Calculated properties

We ran PET-OMAD-S (machine-learned potential) on nickel diarsenide in C2/c, #15 (under uniaxial strain of +3% in the [001] direction, other dimensions fixed) and found that its lowest zone-centre optic mode frequency (negative when imaginary) is 35.02 cm-1.
We ran SevenNet-l3i5 (machine-learned potential) on ScLuF6 in P2/m and found that its lowest zone-centre optic mode frequency (negative when imaginary) is -69.24 cm-1.
When Ga2AlPAs2 in Imm2, #44 (+1% (001) biaxial strain) is calculated with DFT-PBE, the lowest zone-centre optic mode frequency (negative when imaginary) is 76.26 cm-1.
When W2MoN3 in Immm, #71 is calculated with MACE-MPA-0 (machine-learned potential), the lowest zone-centre optic mode frequency (negative when imaginary) is -116.2 cm-1.
When Hg4S3Se in P3m1, #156 is calculated with Stillinger-Weber (force field), the lowest zone-centre optic mode frequency (negative when imaginary) is 35.09 cm-1.
We ran DFT-PBEsol on Cd2SeTe in P3m1, #156 (-1.5% (0001) biaxial strain) and found that its lowest zone-centre optic mode frequency (negative when imaginary) is 27.90 cm-1.
When gallium(III) nitride (+0.75% (0001) biaxial strain) is calculated with DFT-PBE, the lowest zone-centre optic mode frequency (negative when imaginary) is 136.9 cm-1, the mean high-frequency relative permittivity is 6.086 and the polarization-averaged long-wavelength refractive index is 2.467. Experimentally, unstrained GaN (hexagonal, P63mc) has an electronic permittivity of 5.35 (298 K) and a refractive index of 2.4.
We ran PET-MAD-S 1.6 (machine-learned potential) on Ra2SrP2O8 in R-3m, #166 and found that its lowest zone-centre optic mode frequency (negative when imaginary) is -54.38 cm-1.